Within r2SCAN and r2SCAN+rVV10, CsAuSe [Cmcm] is found to have an optical dielectric constant of 4.50, an ε_0 − ε_∞ of 2.68, an index of refraction (n) of 2.12, a double refraction of 0.475, a below-bandgap Fresnel reflectance of 0.129 and an electronic polarizability of 13.4 Å³ per formula unit.
niobium(IV) fluoride (NbF4) [No. 139] was studied in HSE06, where its optical dielectric constant equals 2.67, its index of refraction (n) equals 1.63, its double refraction equals 0.046, its below-bandgap Fresnel reflectance equals 0.058 and its electronic polarizability equals 5.59 Å³ per formula unit.
Within r2SCAN and r2SCAN+rVV10, BaAu2SiSeS3 [No. 1] is found to have an optical dielectric constant of 6.16, an ε_0 − ε_∞ of 5.66, an index of refraction (n) of 2.48, a double refraction of 0.232, a below-bandgap Fresnel reflectance of 0.181 and an electronic polarizability of 29.9 Å³ per formula unit.
Within HSE06, Mn3CrO8 [No. 186] is found to have an optical dielectric constant of 7.37, an index of refraction (n) of 2.72, a double refraction of 0.283, a below-bandgap Fresnel reflectance of 0.213 and an electronic polarizability of 19.7 Å³ per formula unit.
Within r2SCAN and r2SCAN+rVV10, HfGe2F8 [No. 12] is found to have an optical dielectric constant of 2.67, an ε_0 − ε_∞ of 56.6, an index of refraction (n) of 1.64, a double refraction of 0.086, a below-bandgap Fresnel reflectance of 0.058 and an electronic polarizability of 14.1 Å³ per formula unit.
Within r2SCAN+U and PBEsol+U, Fe2CrTi3(PO4)6 [No. 1] is found to have an optical dielectric constant of 3.67, an ε_0 − ε_∞ of 6.54, an index of refraction (n) of 1.92, a double refraction of 0.071, a below-bandgap Fresnel reflectance of 0.099 and an electronic polarizability of 49.4 Å³ per formula unit.
RhGeSbO6 [No. 163] was studied in HSE06, where its optical dielectric constant equals 5.06, its index of refraction (n) equals 2.25, its double refraction equals 0.071, its below-bandgap Fresnel reflectance equals 0.148 and its electronic polarizability equals 12.9 Å³ per formula unit.
Li3CeSb2 [No. 164] was studied in r2SCAN and HSE06, where its optical dielectric constant equals 12.4, its ε_0 − ε_∞ equals 12.1, its index of refraction (n) equals 3.53, its double refraction equals 0.032, its below-bandgap Fresnel reflectance equals 0.312 and its electronic polarizability equals 25.9 Å³ per formula unit.
beta-indium(II) selenide [No. 194] was studied in HSE06, where its optical dielectric constant equals 6.85, its index of refraction (n) equals 2.62, its double refraction equals 0.128, its below-bandgap Fresnel reflectance equals 0.200 and its electronic polarizability equals 9.33 Å³ per formula unit. In experiments on it, the electronic permittivity is 6.7 (β, in the basal plane, 298 K, Lorentz oscillator reflectance fit).
Within r²SCAN, Ag4P2S7 [No. 15] is found to have an optical dielectric constant of 6.17, an ε_0 − ε_∞ of 3.64, an index of refraction (n) of 2.48, a double refraction of 0.121, a below-bandgap Fresnel reflectance of 0.182 and an electronic polarizability of 42.1 Å³ per formula unit.
CaPdTeO6 [No. 163] was studied in r²SCAN, where its optical dielectric constant equals 4.66, its ε_0 − ε_∞ equals 5.15, its index of refraction (n) equals 2.16, its double refraction equals 0.504, its below-bandgap Fresnel reflectance equals 0.135 and its electronic polarizability equals 15.3 Å³ per formula unit.
Within r2SCAN and r2SCAN+rVV10, Na4HgP2 [No. 166] is found to have an optical dielectric constant of 5.30, an ε_0 − ε_∞ of 3.29, an index of refraction (n) of 2.30, a double refraction of 0.635, a below-bandgap Fresnel reflectance of 0.156 and an electronic polarizability of 25.3 Å³ per formula unit.